DFT results

LaAuAsH [P3m1] was studied in PBEsol+D3(BJ) (remark: doubtful: it includes the strain energy of another functional's geometry), where its enthalpy of formation equals -0.85 eV per atom. Within r²SCAN, As incorporated on the N sublattice (AsN) (site 2 of 2) in Nb6CN2 [No. 149] (1 out of 6) is found to have a substitution energy E_sub of 4.62 eV. Al incorporated on the Hg sublattice (AlHg) in Mg2Cd3HgTe6 [No. 156] (1 out of 4) was studied in HSE06, where its theoretical largest E_g near the Fermi energy equals 1.018 eV and its theoretical energy gap between occupied and unoccupied states equals 0.000 eV. Mg incorporated on the Zn sublattice (MgZn) in RhPt3Zn4 [No. 123] (1 out of 16) was studied in r²SCAN, where its D(E) averaged from about 0.4 eV below to about 0.4 eV above E_F equals 0.235 states/eV per atom. Sr substituting for Ba (site 2 of 2) in Ba3Hf2BiO9 [P-3] (1 in 9) was studied in PBEsol, where its substitution energy E_sub equals 0.26 eV. W6Mo3Cr3C7N5 [No. 1] was studied in vdW-DF2 (remark: doubtful: it includes the strain energy of another functional's geometry), where its enthalpy of formation equals 0.00 eV per atom. Within PBEsol, Rh4Bi3PS4 [No. 146] is found to have an average volume per atom of 18.2 Å³ per atom. The (100) face of CaAg2Zn2 [No. 139] (film thickness 8.2 Å) was studied in r²SCAN, where its average nearest-neighbor distance equals 2.710 angstrom, its distance between the top and bottom atomic planes of the slab equals 6.832 angstrom and its smallest interatomic separation equals 2.526 angstrom. K5AuCl4 [C2/m] was studied in PBEsol, where its polycrystalline transverse sound velocity equals 1.776 km/s and its θ_D from elastic constants equals 186.3 K. Au incorporated on the Mg sublattice (AuMg) in alpha-dimagnesium tricarbide (1 out of 12) was studied in PBEsol (remark: doubtful), where its total spin magnetic moment of the cell equals 0.402 μ_B and its maximum atom-resolved spin moment equals 0.045 μ_B. A neutral Ru antisite on the Rh site (RuRh) (next to 12 Rh) in RuRh7 [No. 225] (supercell of 32 atoms) was studied in PBEsol, where its D(E) averaged from about 0.4 eV below to about 0.4 eV above E_F equals 1.253 states/eV per atom. Within BEEF-vdW, the (010) face of Ni3Sb2As2 [No. 14] (film thickness 15.9 Å) is found to have a D(E) averaged from about 0.2 eV below to about 0.2 eV above E_F of 0.557 states/eV per atom. Within r²SCAN+SOC, a neutral Ag monovacancy (VAg) (site 1 of 5) in Ag12GaSn3 [No. 123] (supercell of 32 atoms) is found to have a D(E) averaged from about 0.4 eV below to about 0.4 eV above E_F of 0.307 states/eV per atom. MgScZn3 [No. 63] was studied in MACE-MPA-0 (machine-learned potential), where its enthalpy of formation equals -0.26 eV per atom. Within PET-MAD-S 1.6 (machine-learned potential), V2MoSi [Ama2] is found to have a lowest zone-center optical phonon frequency (negative if imaginary) of 188.7 cm⁻¹. A neutral Cd antisite on the Mg site (CdMg) in MgCd2SnO4 [No. 38] (supercell of 32 atoms) was studied in GW (G0W0 from r²SCAN), where its theoretical energy gap between occupied and unoccupied states equals 1.332 eV.